formula & space group & system & functional & remark & ionization energy [eV] \\
\hline
cotunnite-type MnF$_{2}$ & - & (0 1 0) surface plane, film thickness 10.5 Å & HSEsol & not the ground state & 7.39 \\
SnSSe & C2/c & sheet, 2 layers & r2SCAN+rVV10 & - & 6.62 \\
EuI2 & Pbca & (001) surface, 8.1 Å film & r2SCAN & - & 3.24 \\
Sn$_{3}$S$_{5}$Se & P31m & 2D form, 1L & HSE06+D3 & doubtful & 7.16 \\
monoclinic TiZrHfS6 & Cm, No. 8 & 2D sheet, 2 ML & r2SCAN+rVV10 & - & 6.50 \\
In4TeSe2S & - & sheet & r2SCAN & - & 6.11 \\
Sn$_{3}$VSSe$_{7}$ & Pm & 2D form, 2 layers thick & HISS & doubtful: this k-mesh is coarse for a metal & 6.45 \\
Mg$_{2}$C$_{3}$ & C2/m & (0 1 0) surface plane, film thickness 11.6 Å & N12 & - & 3.93 \\
In$_{2}$Cu$_{2}$MgS$_{5}$ & Cm & (0 1 0) surface plane, film thickness 7.9 Å & r2SCAN & - & 5.06 \\
Sn3S4Se2 & C2/m & sheet, 1 layer & rev-vdW-DF2 & - & 6.36 \\
Pb3SeTe2 & Pmmn & (010) surface, 9.5 Å film & PBEsol & - & 4.49 \\
InLiK$_{2}$As$_{2}$ & Cmce & (1 1 0) surface plane, film thickness 9.9 Å & LAK & - & 3.66 \\
InCaCsBr$_{6}$ & P312 & (11$\bar{2}$0) surface plane, film thickness 3.6 Å & PBEsol & - & 6.38 \\
BiTeCl & P63mc & sheet, 1 layer & rev-vdW-DF2 & doubtful & 6.01 \\
RbTlAu2I4 & I222 & (001) surface, 4.3 Å film & HISS+SOC & doubtful: the result may owe much to the strain of another method's geometry & 6.64 \\
Hg$_{3}$CdMgTe$_{5}$ & Imm2 & (0 1 0) surface plane, film thickness 4.6 Å & PBEsol & - & 5.24 \\